Calculated properties

## NiCuAl2 in Fm-3m
r2SCAN results
formation energy: -0.47 eV/atom

## Ag3CuS2 in C2/m
r2SCANh results
formation energy: -0.19 eV/atom

## GeH3Br in Cmc21
rev-vdW-DF2 results
formation energy: -0.08 eV/atom

## Ni3Be2Bi in P4/nmm
r2SCAN+rVV10 results
formation energy: -0.27 eV/atom